## CHCHCCHCHC on Ni(111)
rev-vdW-DF2 results
shortest interfacial C–Ni bond, adsorbate C to surface Ni: 1.81 Å
longest carbon-carbon bond length in the adsorbate: 1.45 Å

## a-In–Ga–Zn–O with cation ratio In:Ga:Zn = 1:3:6, O atom (bonded to 1 In and 3 Zn; 2.99 Å from the defect) at an O vacancy holding one H (charge -1; as H on metal; the missing O was bonded to 1 Ga and 3 Zn; nearest metals Zn at 1.4 Å, Zn at 1.4 Å, Zn at 1.6 Å, Zn at 3.4 Å and Zn at 3.4 Å)
r²SCAN results
remark: such values missed their lab check; a learned potential made the glass; metals trap two of the electrons, and in HSE06 such forms are almost never as stable as charge +1; the sign means little, as η is near 1
nuclear quadrupole coupling constant C_Q of ¹⁷O: -1.93 MHz
EFG asymmetry parameter η: 0.98

## clean TiN(100) surface, reaction IiPr → C9H15N2* + H* (by C-H scission, on the surface's metal atoms; IiPr = 1,3-diisopropylimidazol-2-ylidene), 1.16 nm² cell
rev-vdW-DF2//r²SCAN+rVV10 results
remark: not checked against measurements
ΔE$_{rxn}$ (separated reactants → adsorbed products): -1.12 eV

## unimolecular decomposition of the free HfHCl$_3$ cation to Cl + HfHCl$_2$⁺
ωB97M-V//ωB97X-D3(BJ) results
remark: not checked against measurements
reaction energy for dissociation at 0 K: 2.25 eV

## a-In–Ga–Zn–O with cation ratio In:Ga:Zn = 2:2:1, O atom (neighbours Ga at 1.83 Å (which has 4 O), In at 2.03 Å (5 O), In at 2.26 Å (5 O); 2.41 Å from the defect) at interstitial H (charge -1; as H on metal; nearest metals Ga at 1.8 Å, In at 1.9 Å, Ga at 2.8 Å, In at 3.1 Å and In at 3.3 Å)
r²SCAN ΔSCF results
remark: not checked against measurements; a learned potential made the glass; usually not the lowest form at this charge; without the cell's charged background, about 0.2 eV higher per unit of positive charge
O 1s core-level shift (CLS) from the mean O binding energy in the pristine film: -0.89 eV

## cubic Ir [Fm$\bar{3}$m, no. 225], free-standing [100] NW (diameter 1.23 nm), 32 atoms per repeat, 300 K, current along the wire
r²SCAN results
remark: not checked against measurements
conductance in the ballistic limit (Fermi energy shifted by -0.2 eV): 20.3 G₀
conductance in the ballistic limit (Fermi energy shifted by -0.1 eV): 17.5 G₀
conductance in the ballistic limit (Fermi energy shifted by +0.1 eV): 15.8 G₀
conductance in the ballistic limit (Fermi energy shifted by +0.2 eV): 17.0 G₀

## gaseous Ir(CO)3⁺, cation of: tricarbonyliridium
ωB97M-V//ωB97X-D3(BJ) results
ground-state multiplicity: 1

## polar orthorhombic (Pca21) Hf0.5Zr0.5O2 with Cd on 6.25% of the cation sites and compensating vacancies on 3.12% of the O sites, stress-free, one quasi-random Hf15Zr15Cd2O62 cell, lowest unconstrained path found for polarization reversal in 32 formula units
r²SCAN results
remark: not checked against measurements
energy barrier to polarisation reversal, ΔE$_b$: 32.9 meV per formula unit

## reactant complex of the gas-phase reaction Si(CH3)2(N(CH3)2)2 + cyclo[NHSiH2NHSiH2] → Si(CH3)2(N(CH3)2)(NHSiH2NHSiH2N(CH3)2), singlet; second reactant: a molecular model of a silazane ring of two Si; surface modeled: silicon nitride
ωB97X-D3(BJ) results
Si–N distance for the longer bond formed in the reaction: 3.32 Å
MBO of the longer Si–N bond formed by the reaction: 0.04

## pair of neutral Xe and Ba atoms in vacuum, lowest electronic state found, spin-unrestricted
scalar-relativistic r²SCAN results
total spin squared ⟨S²⟩ at an interatomic distance of 1.4 Å: 2.01
total spin squared ⟨S²⟩ at an interatomic distance of 1.5 Å: 6.01
total spin squared ⟨S²⟩ at an interatomic distance of 1.6 Å: 6.01
total spin squared ⟨S²⟩ at an interatomic distance of 1.8 Å: 0.00
total spin squared ⟨S²⟩ at an interatomic distance of 2 Å: 0.00
total spin squared ⟨S²⟩ at an interatomic distance of 2.2 Å: 0.00

## nickel adatom on a single layer of GaSe in vacuum, with no substrate
HSE results
remark: the same atoms are lower as another defect; such sites, shapes and spins missed their lab check
elevation of the nickel atom above the sheet's outer plane of atoms with charge 0: 0.62 Å
net Bader charge of Ni in the 0 charge state: 0.08 e
μ$_{spin}$, net, at charge -1: 1 Bohr magnetons
nearest-neighbour Ni–Se distance in charge state -1: 2.36 Å
net Bader charge of Ni in the -1 charge state: 0.37 e
μ$_{spin}$, net, at charge -2: 0.0 Bohr magnetons

## a-InZnO (In:Zn = 1:2), metal atom (of those within 4 Å) whose 1s level changes most at interstitial H (charge +1)
HSE06 on r²SCAN geometries results
remark: such values missed their lab check, which had only other elements; a learned potential made the glass
4-site mean of the magnitude of C_Q = eQV_zz/h for In-115 where the atom in question is In: 233 MHz
smallest absolute ¹¹⁵In quadrupole coupling constant C_Q among 4 sites where the atom is In: 166 MHz
max abs(C_Q) for ¹¹⁵In over 4 sites where that atom is In: 302 MHz
site-to-site variation in the absolute ¹¹⁵In quadrupole coupling constant C_Q (1σ, 4 indium sites): 75 MHz

## slab of Si(110) whose top-layer atoms are each capped with one H, etch step (*Si)(*SiH)2SiH + H2O(g) → (*SiH)2SiH(OH) + *SiH (H2O breaking the Si-Si back bond), 1.25 nm² cell
transition-state theory on RPBE//r²SCAN+rVV10 results
remark: r2SCAN+rVV10 missed its lab check on barriers
log10 of the forward rate per vacant site (s⁻¹) from the gas at a reactant partial pressure of 1 Torr and 25 °C: -27.4
log10 of the forward rate per vacant site (s⁻¹) from the gas at a reactant partial pressure of 1 Torr and 250 °C: -14.6
log10 of the forward rate per vacant site (s⁻¹) from the gas at a reactant partial pressure of 1 Torr and 600 °C: -7.6

## initially bare Cu(100), after adsorbing 15.8 O per nm², reaction H2O(g) → O(surface) + H2(g), 1.01 nm² cell
rev-vdW-DF2//r²SCAN+rVV10 results
remark: r2SCAN+rVV10 missed its lab check; a rebuilt layer, which a real surface needn't reach; r2SCAN+rVV10's magnetism here may be an artefact
mean energy change of the reaction on going from zero to this coverage: 1.00 eV

## HF on hydroxylated bixbyite In$_2$O$_3$(111) with 3.4 bridging OH per nm², coverage 0.56 per nm², intact
RPA+rSE@PBEsol//r²SCAN+rVV10 results
remark: not checked against measurements; at best metastable, as a reacted form is lower in r2SCAN+rVV10
adsorption energy, defined as E(adsorbate/surface) − E(surface) − E(free adsorbate): -0.92 eV

## organosilicate glass (SiCOH) in porous form (methyl:Si = 2:3, cell formula Si$_{27}$C$_{18}$O$_{45}$H$_{54}$), reaction Si-CH3 + H2 → Si-H + CH4 of one molecule with one Si-CH3 bond, at one 1.84 Å bond picked as typical, with the attacked Si bonded to 3 O and 1 C, and the leaving C to 3 H and 1 Si at angles of 111°, 111° and 111° to the bond, with the molecule beside it, before it reacts
r²SCAN+rVV10 results
remark: the glass is a bond-switching model
Bader atomic charge Q of the attacked silicon centre: 3.15 e
q$_{Bader}$(leaving C): -0.74 e
net atomic charge of the molecule's attacking H from Bader analysis: -0.01 e
QTAIM charge of the transferred H atom: 0.01 e